Simulation summary

Within DFT (r2SCAN), an O atom (bonded to 2 Ga and 1 Zn; 3.31 Å from the defect) at two interstitial H from a split H2 (charge 0; as one H on metal and a hydroxyl; the metals nearest to either H are Zn at 1.7 Å, Zn at 1.7 Å, Zn at 2.3 Å, Ga at 2.4 Å and Ga at 2.6 Å) in low-density a-InGaZnO4 model with ρ = 5.53 g·cm⁻³ (remark: such values missed their lab check; a learned potential made the glass) is found to have a quadrupole coupling C_Q of ¹⁷O of 5.56 MHz and a field-gradient asymmetry η of 0.56.
The etch step (*O)SiF3 + H2O(g) → *OH + SiF3(OH)(g) (H2O breaking the last Si-O back bond; once the site has reacted with 2 HF) on amorphous SiO2 surface with 4.1 fluorine atoms per square nanometer (at the Si that starts bonded to F at 1.56, F at 1.57, F at 1.57 and O at 1.60 Å, whose 1.60 Å bond breaks, 1.45 nm² cell) was studied in rev-vdW-DF2//r2SCAN+rVV10 (remark: r2SCAN+rVV10 missed its lab check on barriers; one patch of a glass that a learned potential made; one site of one small amorphous model; the surface is metastable, as it has a lower form), where its activation barrier (from the adsorbed state) equals 1.13 eV, its transition-state energy (relative to the separated reactants) equals 0.56 eV and its reverse barrier (from the adsorbed products) equals 0.81 eV.
BCl3 on a clean Ge(111) slab with a (2×2) adatom–rest-atom structure (coverage 0.60 per nm², intact) was studied in r2SCAN+rVV10 (remark: this method missed its lab check; at best metastable, as a reacted form is lower in r2SCAN+rVV10), where its adsorption energy (negative if bound) equals -1.01 eV.
SiH2I on I-precovered (5.7 nm⁻²) Ni-terminated δ-Ni2Si(100), b<a<c (1.05 nm² cell) was studied in RPBE//rev-vdW-DF2 (remark: the same calculation in rev-vdW-DF2 missed its lab check on clean surfaces; an adsorbed state may be short-lived), where its formation energy (against SiH4(g), HI(g) and H2(g)) equals 0.16 eV.
Interstitial nitrogen (N(i)) diffusion in cubic CoSi (P213) was studied in DFT (r2SCAN) (remark: not checked against measurements), where its migration barrier for diffusion in three dimensions (without zero-point energy) equals 1.07 eV and its migration barrier for diffusion in three dimensions (with zero-point energy) equals 1.02 eV.
Bi on Ga's site in β-Ga2O3 (C2/m) (octahedral Ga site, neutral) was studied in DFT-PBEsol, where its distance from Bi to O (the 5th to 6th nearest O) equals 2.36 Å and its stretching force constant between Bi and O (the 5th to 6th nearest O) equals 3.4 eV/Å².
Substitutional aluminum on the zinc site in cubic ZnTe (F-43m) (charge +1, no free-carrier scattering, 1e20 defects/cm³) was studied in PBEsol (partly with r2SCAN force constants) + T-matrix and Boltzmann transport (remark: the same calculation in r2SCAN missed its lab check on dopants that give free carriers; the defect's scattering is probably a little low), where its lattice thermal conductivity at 200 K equals 30.9 W/(m K), its lattice thermal conductivity at 400 K equals 13.7 W/(m K) and its lattice thermal conductivity at 600 K equals 8.11 W/(m K).
Within r2SCAN ΔSCF on r2SCAN+rVV10 geometries, a Ti atom (in Cl3Ti; bonded to 3 Cl, and to O of the surface) of the adsorbed product of the step O-H* + TiCl4 → O-TiCl3* + HCl on OH-terminated amorphous Al2O3 (7.2 OH nm⁻²) (coverage 0.90 per nm²) (remark: not checked against measurements; one small patch, and a learned potential made the glass; the surface is metastable, as it has a lower form; the product may have lower forms; less sure for a transition metal in a compound) is found to have an initial-state part of the Ti 2p3/2 shift (relative to Ti bonded to 4 Cl in gaseous TiCl4) of -1.32 eV.
F trapped at a vacancy of N in MoN (Pnma) (F next to 6 Mo and 2 N, including the vacancy's formation, F taken from HF with release of H2, removed N referred to the pure element) was studied in PBEsol on rescaled r2SCAN geometries (remark: not checked against measurements; the defect's cell may have distorted, which slightly raises its energy), where its solution energy (without zero-point energy) equals 3.63 eV and its solution energy (with zero-point energy from r2SCAN) equals 3.58 eV.
Within rev-vdW-DF2 on r2SCAN+rVV10 geometries, the reaction Si-O + HCl → Si-Cl + H-O of one molecule with one Si-O bond in amorphous SiOₓ with x = 1.75 (modelled as Si40O70) (at one 1.62 Å bond picked as typical, with the attacked Si bonded to 4 O, and the leaving O to 2 Si at an angle of 127° to the bond) (remark: not checked against measurements; the glass is a bond-switching model) is found to have an energy of the molecule beside the bond before it reacts (relative to the free gas and the empty glass) of -0.14 eV.
Zn0.67Mg0.33O (wurtzite), La content 12.5% of cation sites, compensating cation vacancies 6.25% of cation sites (stress-free, one quasi-random Zn23Mg16La6O48 cell) was studied in HSE06 on r2SCAN+rVV10 geometries (remark: this method missed its lab check), where its calculated band gap (counting any defect levels) equals 3.24 eV.
Within hybrid DFT (HSE06), substitutional tantalum on the gallium site in wurtzite GaN (P63mc) (charge +1, spin 1/2, about Cs symmetry, nucleus: Ga with 4 N at 1.94 to 1.98 Å, 3.28 Å from the atom with the most spin, mean of 2 alike) (remark: rough, as it's sensitive to the k-mesh; the isotropic part lacks core polarization) is found to have a principal ⁶⁹Ga hyperfine value (smallest in size) of 30.3 MHz, a principal ⁶⁹Ga hyperfine value (middle in size) of 31.2 MHz and a principal ⁶⁹Ga hyperfine value (largest in size) of 37.3 MHz.
O diffusion along the coincidence interface of Mo(110) with Si-terminated 3C-SiC(111) (matched at 6:5 surface cells, rotated by 19.5°, SiC strained by 2.3% and 0.2%) was studied in RPBE (remark: the same calculation in r2SCAN missed its lab check; an idealized interface; the path in the bulk is nearly flat, and its top is unsure), where its activation energy in the easiest direction minus the bulk's equals 1.40 eV and its activation energy in the easiest direction minus the bulk's, plus the segregation energy equals -0.72 eV.
Within TASK on r2SCAN+rVV10 geometries, a metal-ferroelectric-metal stack of (001)-oriented P4mm BaTiO3 and Pt(001) electrodes at zero bias (17 cation planes thick, ending in TiO2, fcc Pt strained to fit the film, abrupt single-domain model, with Hf in place of all the outermost cations at its top interface, polarized toward the top interface, reached by spontaneous reversal from the opposite polarity) (remark: the same calculation in HSE06 missed its lab check) is found to have an electron barrier (interface that the polarization points away from) of 0.54 eV, an electron barrier (interface that the polarization points toward) of 0.78 eV, a hole barrier (interface that the polarization points away from) of 2.09 eV and a hole barrier (interface that the polarization points toward) of 1.85 eV.
A carbon–carbon defect pair (C(N)–C(B)) in h-BN (at the measured lattice, charge -1, C2v symmetry, atom: one of the defect's two C, with 1 C and 2 N as neighbours) was studied in DFT (r2SCAN), where its single-atom (Einstein) wavenumber (stiffest axis, with all other atoms held) equals 1191 cm-1, its single-atom (Einstein) wavenumber (middle axis, with all other atoms held) equals 1066 cm-1 and its single-atom (Einstein) wavenumber (softest axis, with all other atoms held) equals 329 cm-1.
Within HSE06+D3(BJ)//r2SCAN+rVV10, W_6 cluster on the clean α-MoO3(010) surface (unreacted with the surface) (remark: the same calculation in r2SCAN+rVV10 missed its lab check; may include a change of the surface itself; an atom lies within the surface; rests on an intact structure that is metastable against reacting with the surface; the program warned about an electronic state; the flat form may be barely stable, or a saddle; the flat form isn't level) is found to have an energy of the heaped or upright form less the flat-lying form of -2.98 eV.